an m-ZrO₂ (001) slab in vacuum (P21/c, 6 cation layers) (2×1 cell, bare, doped with 2 N for O and 1 O vacancy per 54 Å² cell, dopants in the middle layers) was studied in one-shot HSE06 on r2SCAN+rVV10 orbitals and geometries (remark: not checked against measurements; the doped film is only metastable), where its solution energy (taking up NH3 and giving off H2O) equals 2.959 eV per N. Within HSE06 on r2SCAN geometries, a Ga atom (neighbours O at 1.78, 1.86, 1.89 and 1.95 Å; nearest metal Zn at 3.11 Å; 4.55 Å from the defect) at an O vacancy (charge +1; the missing O was bonded to 3 Ga; nearest metals Ga at 1.5 Å, Ga at 1.7 Å, Ga at 3.0 Å, Ga at 3.2 Å and Ga at 3.6 Å) in amorphous Ga-Zn-O with Ga:Zn = 5:1 (remark: a learned potential made the glass; this form is never the stable one in HSE06) is found to have a net s spin on the atom (in its PAW sphere) of 0.001 electrons, a net p spin on the atom (in its PAW sphere) of 0.002 electrons and a net d spin on the atom (in its PAW sphere) of 0.001 electrons. The (C_Al–La_Al) defect complex in sapphire (alumina) (charge -2, spin 1/2, about C1 symmetry, nucleus: O with 1 C at 1.43 Å and 3 Al at 1.89 to 2.07 Å, 1.43 Å from the atom with the most spin) was studied in PBEsol on HSE06 geometries, where its isotropic ¹⁷O hyperfine coupling a equals -7.10 MHz, its axial ¹⁷O hyperfine coupling b (A∥ = a + 2b) equals -9.76 MHz, its quadrupole coupling eQVzz/h of ¹⁷O equals -5.99 MHz and its net spin on the atom (in its Voronoi cell) equals 0.058 electrons. oxygen interstitial near the heterointerface of an amorphous HfO₂ film on amorphous In₂O₃ (1.7 Å into the amorphous HfO2 from interface 2, bonded to 2 In + 1 O at charge +2, bonded to 2 Hf + 1 In at charge -2) was studied in HSE06 (remark: one site in one model; not converged with the cell's size; its depth differs with its charge; this method missed its lab check), where its transition level above valence band of amorphous In2O3 (+2/0) equals 1.57 eV, its transition level below conduction band of amorphous In2O3 (+2/0) equals 0.46 eV, its transition level above valence band of amorphous HfO2 (+2/0) equals 1.59 eV and its transition level below conduction band of amorphous HfO2 (+2/0) equals 3.97 eV. the Mg-decorated Σ9 (114)[11̄0] symmetric tilt grain boundary in fcc Cu (solute coverage 0.92 atoms/nm²) was studied in PBEsol (remark: the same calculation in r2SCAN missed its lab check; a lower structure may exist), where its segregation energy from its most stable site in bulk Cu (negative if bound) (most stable site) equals -0.51 eV. Ga on As's site next to a vacancy of As in zinc-blende GaAs (space group F-43m) (charge +2, spin 1/2, about Cs symmetry, nucleus: Ga with 3 As at 2.43 to 2.47 Å and 1 Ga at 2.46 Å, 2.46 Å from the atom with the most spin, mean of 2 alike) was studied in HSE06 (remark: probably depends on the cell's size; the isotropic part lacks core polarization), where its principal ⁶⁹Ga hyperfine value (smallest in size) equals 227 MHz, its principal ⁶⁹Ga hyperfine value (middle in size) equals 231 MHz and its principal ⁶⁹Ga hyperfine value (largest in size) equals 362 MHz. Within r²SCAN, Ir migration by the vacancy mechanism in W (space group Pm-3n) (on W's site, paired with a vacancy of W) (remark: not checked against measurements) is found to have a migration barrier (in all three dimensions) of 3.61 eV, a top of the highest hop in which the guest moves (above the lowest guest-vacancy pair) of 3.54 eV and a solute-vacancy binding energy (positive if they attract) of 0.37 eV. A Ga atom (neighbours O at 1.82, 1.84 and 1.89 Å; H at 1.58 Å; nearest metal Ga at 2.98 Å; 1.58 Å from the defect) at an O vacancy holding two H (charge +2; as one H on metal and a hydroxyl; the missing O was bonded to 2 In and 1 Ga; nearest metals Ga at 1.8 Å, In at 2.3 Å, In at 2.9 Å, In at 3.7 Å and Ga at 3.7 Å) in amorphous In-Ga-O with In:Ga = 1:1 was studied in LAK on r2SCAN geometries (remark: such values missed their lab check; a learned potential made the glass), where its quadrupole coupling C_Q of ⁷¹Ga equals -17.7 MHz and its field-gradient asymmetry η equals 0.79. An ordered monolayer of the alcohol C18H38O (R-OH → RO* + ½ H2, R = octadecyl) on clean cobalt (0001) surface (packing density 5.44 molecules/nm², 2 per supercell) was studied in rev-vdW-DF2, where its number of gauche bonds in the tails equals 0 per cell, its mean number of bonds to the surface equals 3 per molecule and its mean bond length from the molecule's O to the surface's Co equals 2.02 Å. An O atom (bonded to 4 In; to 3 In without the defect; 1.98 Å from the defect) at interstitial H (charge -1; as a hydroxyl; nearest metals Ga at 2.4 Å, In at 2.5 Å, In at 2.7 Å, In at 2.9 Å and In at 3.0 Å) in amorphous In-Ga oxide (In:Ga = 2:1) was studied in LAK on r2SCAN geometries (remark: such values missed their lab check; a learned potential made the glass; the structure isn't a minimum in HSE06; it may ionize in a larger cell; metals trap two of the electrons, and in HSE06 such forms are almost never as stable as charge +1), where its quadrupole coupling C_Q of ¹⁷O equals 3.16 MHz. the gas-phase ion-pair formation e⁻ + BCl2(NMe2) → BCl2⁻ + NMe2⁺ (rearranged) + e⁻ was studied in PBE0-D3(BJ)//ωB97X-D3(BJ) (remark: not checked against measurements), where its thermochemical threshold energy at 0 K equals 9.91 eV. gaseous MoO2Cl(OEt) (name: chloro(ethoxo)dioxomolybdenum) was studied in binary-encounter-Bethe (BEB) theory on G0W0 levels//ωB97X-D3(BJ) (remark: not checked against measurements), where its total electron-impact ionization cross section at 100 eV equals 17.4 Å², its total electron-impact ionization cross section at 200 eV equals 14.4 Å², its total electron-impact ionization cross section at 500 eV equals 8.76 Å² and its total electron-impact ionization cross section at 1000 eV equals 5.38 Å². Within r2SCAN+rVV10, a gain peak (mostly the C-H stretch of CH2 bonded to two C; the higher in wavenumber of 2 such) in the infrared difference spectrum (after less before, reacting groups only, field normal to the surface, 20 cm-1 line width) of the step Ru(EtCp)2 → C14H17Ru* + H* (Ru(EtCp)2 dissociates at a C-H bond of an ethyl's CH3) on iridium(111) carrying a quarter monolayer of oxygen in fcc hollows, (2×2) (1.0 nm² supercell) (remark: such values missed their lab check in r2SCAN+rVV10; the product may have lower forms) is found to have a harmonic wavenumber of 2825 cm-1. Within PBEsol at r2SCAN's lattice, the (Hf_Al–O_N) defect complex in w-aluminum nitride (C1-symmetric defect with net charge -2) is found to have a bond length O-Al (the shortest at the defect, 72-site cell, one k-point) of 1.794 Å. The zinc monovacancy (V_Zn) in cubic zinc telluride (defects of charge -2, ignoring scattering from mobile carriers) was studied in HSE06 (partly with r2SCAN force constants) + T-matrix and Boltzmann transport (remark: the same calculation in r2SCAN missed its lab check on dopants that give free carriers; the defect's scattering is probably a little low; a lower structure may have been missed; this charge state may not be the stable one), where its lattice thermal conductivity at 300 K (1e17 defects/cm³) equals 17.9 W/(m K), its lattice thermal conductivity at 300 K (1e18 defects/cm³) equals 17.7 W/(m K), its lattice thermal conductivity at 300 K (1e19 defects/cm³) equals 15.6 W/(m K), its lattice thermal conductivity at 300 K (1e20 defects/cm³) equals 8.95 W/(m K) and its lattice thermal conductivity at 300 K (1e21 defects/cm³) equals 3.07 W/(m K). Within r²SCAN, a Ga atom (bonded to 4 O; 2.87 Å from the defect) at an O vacancy holding one H (charge -1; as H on metal; the missing O was bonded to 2 Ga and 1 Zn; nearest metals Ga at 1.6 Å, Zn at 1.7 Å, Ga at 1.9 Å, Ga at 2.9 Å and Zn at 3.4 Å) in amorphous In-Ga-Zn oxide (In:Ga:Zn = 1:3:2) (remark: not checked against measurements; a learned potential made the glass; it may ionize in a larger cell; metals trap two of the electrons, and in HSE06 such forms are almost never as stable as charge +1; without the cell's charged background, about 0.2 eV higher per unit of positive charge; with the core hole its sign may differ) is found to have an initial-state Ga 1s binding-energy shift (relative to its element's mean in the defect-free film) of -0.15 eV and an initial-state Ga 1s binding-energy shift (relative to the same atom without the defect) of -0.07 eV. Cleavage on the (10-10) plane of ZrS2 (space group P-3m1) (1T polytype, cut between atomic planes 1.06 Å apart, with S outermost on both sides) was studied in r2SCAN+rVV10, where its rigid separation energy (at a rigid opening of 0.15 Å) equals 0.068 J/m², its rigid separation energy (at a rigid opening of 0.3 Å) equals 0.229 J/m², its rigid separation energy (at a rigid opening of 0.45 Å) equals 0.435 J/m², its rigid separation energy (at a rigid opening of 0.53 Å) equals 0.552 J/m², its rigid separation energy (at a rigid opening of 0.6 Å) equals 0.654 J/m² and its rigid separation energy (at a rigid opening of 0.8 Å) equals 0.932 J/m². Within HISS, N_O in amorphous Ga-Zn oxide (Ga:Zn = 1:2) (E_F at CBM, vs. ½N₂ and ½O₂, original O-site coordination: 1 Ga (1.77 Å) + 2 Zn (1.90, 1.96 Å)) (remark: a learned potential made the glass; not checked against measurements, and a related check on crystals missed; one site in one model) is found to have a formation energy (charge +1) of 6.14 eV and a formation energy (charge -1) of 3.74 eV. Within DD-RSH-CAM, the point defect Re_Hf in hafnium silicate (space group I4₁/amd) is found to have a highest stable charge of 3 e. The band of the O-H stretch of OH bonded to two Hf (one mode per cell) at the reacting site before the step O-H* + HfCl4 → O-HfCl3* + HCl on amorphous HfO2 with 6.7 OH per nm² (1.2 nm² cell) was studied in rev-vdW-DF2 (remark: not checked against measurements; one small patch, and a learned potential made the glass), where its infrared intensity (per cell, field normal to the surface) equals 39 km/mol. Within HSE06 on r2SCAN geometries, a Zn atom (bonded to 4 O; 3.25 Å from the defect) at interstitial H (charge +1; as a hydroxyl; nearest metals Zn at 2.4 Å, In at 2.5 Å, Zn at 2.5 Å, In at 2.6 Å and Zn at 2.7 Å) in amorphous In-Ga-Zn oxide (In:Ga:Zn = 1:1:4) (remark: such values missed their lab check; a learned potential made the glass; includes a lasting rearrangement of the glass) is found to have a quadrupole coupling C_Q of ⁶⁷Zn of 36.7 MHz. The point defect Hg_Sn in rutile tin dioxide (space group P4₂/mnm) (charge +1, spin 1/2, about C2h symmetry, nucleus: O with 1 Hg at 2.05 Å and 2 Sn at 2.09 to 2.13 Å, 2.65 Å from the atom with the most spin, mean of 2 alike) was studied in DD-PBE0 on HSE06 geometries (remark: the sign means little, as η is near 1), where its quadrupole coupling eQVzz/h of ¹⁷O equals -11.0 MHz. cubic BN (F-43m) containing 2.7×10²¹ cm⁻³ substitutional C on B sites (3.12% site fraction) (neutral dopants in a periodic supercell, lattice constants fixed at the undoped r2SCAN values, 3m site symmetry, without SOC) was studied in HSE06 on r2SCAN geometries (remark: not checked against measurements; the valence band edge is ill-defined), where its mean energy of the minority-spin C p level in the conduction band (above the valence band edge) equals 6.27 eV, its bottom of the minority-spin C p level in the conduction band (above the valence band edge) equals 6.20 eV, its top of the minority-spin C p level in the conduction band (above the valence band edge) equals 6.45 eV, its filling of the minority-spin C p level in the conduction band equals 0.0 % and its share on C of the minority-spin C p level in the conduction band equals 43 %. Within HSE06 on r2SCAN geometries, an In atom (with a share of the trapped electrons; neighbours O at 2.13, 2.18, 2.24 and 2.39 Å; nearest metal Ga at 2.73 Å; 1.68 Å from the defect) at an O vacancy (charge 0; the missing O was bonded to 2 In and 1 Ga; nearest metals Ga at 1.5 Å, In at 1.7 Å, In at 2.2 Å, Ga at 3.3 Å and Ga at 3.5 Å) in amorphous 1:1:2 indium-gallium-zinc oxide (remark: such values missed their lab check, which had only other elements; a learned potential made the glass) is found to have a quadrupole coupling C_Q of ¹¹⁵In of -248 MHz and a field-gradient asymmetry η of 0.26. Within HSE06 on r2SCAN+rVV10 geometries, polar orthorhombic ZrO₂ (space group 29) with cation-site Ho at 6.25% and compensating O vacancies on 1.56% of the O sublattice (cell and ions relaxed to zero stress, single Zr₃₀Ho₂O₆₃ SQS cell) (remark: not checked against measurements; 4f levels left out) is found to have a calculated band gap (counting any defect levels) of 4.82 eV. The band of the Si-O stretch of OH bonded to Si (mixed with the motion of the slab's own bonds; 2 modes per cell) at the reacting site before the step O-HfCl3* + iPrOH → O-HfCl2(OiPr)* + HCl (earlier: HfCl4 binds at O-H and loses Cl as HCl) on (101) surface of α-cristobalite SiO₂ with 4.9 Q³ silanols/nm² (1.6 nm² supercell) was studied in PBEsol (remark: not checked against measurements), where its infrared intensity (per cell, field normal to the surface) equals 3.9 km/mol. An O atom (neighbours Ga at 1.88 Å (which has 5 O), In at 2.14 Å (6 O), In at 2.33 Å (6 O), In at 2.44 Å (4 O); 3.51 Å from the defect) at an O vacancy with one H 2.4 Å away (charge 0; as H on metal; the missing O was bonded to 1 In and 2 Ga; the metals nearest to the vacant site are In at 1.8 Å, In at 2.4 Å, Ga at 2.6 Å, Zn at 3.0 Å and Ga at 3.5 Å) in amorphous In-Ga-Zn oxide (In:Ga:Zn = 2:1:1) was studied in LAK on r2SCAN geometries (remark: not checked against measurements; a learned potential made the glass; this form is never the stable one in HSE06), where its isotropic ¹⁷O hyperfine coupling equals -35.4 MHz, its principal ¹⁷O hyperfine value (smallest in size) equals -29.0 MHz, its principal ¹⁷O hyperfine value (middle in size) equals -29.1 MHz and its principal ¹⁷O hyperfine value (largest in size) equals -48.1 MHz. heavily B-doped GaN (P6₃mc) at a doping level of 6.1×10²⁰ cm⁻³ (1.39% of Ga replaced) (periodically doped with neutral impurities, r2SCAN cell parameters from before doping, excluding SOC) was studied in LAK on r2SCAN geometries (remark: the same calculation in HSE06 missed its lab check), where its calculated change in the band gap on doping (between the host-like band edges) equals -0.029 eV. Within ωB97X-D3(BJ), the TS of the ligand exchange BBr₃(g) + BCl₃(g) → BBr₂Cl(g) + BBrCl₂(g) (step 2 of 2 along the singlet reaction coordinate) is found to have a magnitude of the imaginary frequency of 213 cm-1 and a total Hirshfeld charge on the first reactant's atoms of 0.00 e. the transfer of one hydrogen atom from AlH(CH₃)₂* to the surface, leaving Al(CH₃)₂*, on F-modified IrAl(110) (Al/Ir-terminated, 9.8 preadsorbed F/nm²) (1.02 nm² surface supercell) was studied in r2SCAN+rVV10//rev-vdW-DF2 (remark: the same calculation in rev-vdW-DF2 missed its lab check on clean surfaces' barriers; the surface itself rearranges; an adsorbed state may be short-lived; the layer has a lower arrangement that the search missed; the saddle has no imaginary mode on a rigid slab; the layer rearranges into a higher form than its reference, and a lower one may exist; the search may have missed a lower arrangement of the layer; may include a further rebuilding of the surface), where its reverse activation barrier from the separately adsorbed products equals 0.23 eV. An O atom (bonded to 4 In; 3.89 Å from the defect) at interstitial H (charge -1; as a hydroxyl; nearest metals Ga at 2.3 Å, In at 2.7 Å, In at 2.8 Å, In at 2.9 Å and In at 3.1 Å) in amorphous In-Ga-O with In:Ga = 3:1 was studied in HSE06 on r2SCAN geometries (remark: such values missed their lab check; a learned potential made the glass; metals trap two of the electrons, and in HSE06 such forms are almost never as stable as charge +1; includes a lasting rearrangement of the glass), where its quadrupole coupling C_Q of ¹⁷O equals 1.86 MHz. A Ga atom (bonded to 5 O; 3.81 Å from the defect) at an O vacancy (charge +2; the missing O was bonded to 3 Ga; nearest metals Ga at 1.8 Å, Ga at 2.3 Å, Ga at 2.4 Å, Ga at 2.5 Å and In at 3.5 Å) in amorphous In-Ga-O with In:Ga = 1:5 was studied in r²SCAN (remark: not checked against measurements; a learned potential made the glass; without the cell's charged background, about 0.2 eV higher per unit of positive charge; with the core hole its sign may differ), where its initial-state Ga 1s binding-energy shift (relative to its element's mean in the defect-free film) equals 0.22 eV and its initial-state Ga 1s binding-energy shift (relative to the same atom without the defect) equals 0.20 eV.